Calculated properties

Calculations on monoclinic Ti₈O₂N₃ (space group C2/m) with r2SCAN yield an imaginary dielectric function ε2 (interband only) at 3 eV of 12 and an imaginary dielectric function ε2 (interband only) at 5 eV of 5.8.